First-principles data

| Compound | Case | Theory | Remark | Result |
|---|---|---|---|---|
| Ru(0001) surface with a 1/4 ML p(2×2) oxygen adlayer in hcp hollow sites | surface Ru atom (bonded to 9 Ru, and to F of the adsorbate; 1.2 Å below the adsorbate-free surface's top heavy atom; one of 3 alike) beside reacted ClF3 (split into Cl (on Ru) and 3 × F (on Ru)), adsorbate coverage of 0.99 per nm² | r2SCAN ΔSCF on r2SCAN+rVV10 geometries | its lab check passed, but had no case like this; other products may be lower | binding energy of the Ru 3d5/2 photoemission line (zero at the Fermi level, calibrated using one measured line) 280.03 eV; Ru 3d5/2 binding energy shift relative to the substrate peak 0.04 eV; ΔBE_initial(Ru 3d5/2) vs. substrate peak 0.12 eV; final-state relaxation term in BE(Ru 3d5/2) − BE(substrate Ru 3d5/2) -0.08 eV |
| bare (110) face of RuAl | surface Ru atom (bonded to 6 Al and 4 Ru, and to Al of the adsorbate; level with the adsorbate-free surface's top heavy atom) beside reacted AlMeCl2 (split into CH3AlCl (on Ru) and Cl (on Al and Ru)), adsorbate coverage of 1.00 per nm² | PBEsol ΔSCF on r2SCAN+rVV10 geometries | its lab check passed, but had no case like this; its calibration, in a metal, may not carry over; other products may be lower | binding energy of the Ru 3d5/2 photoemission line (zero at the Fermi level, calibrated using one measured line) 278.68 eV |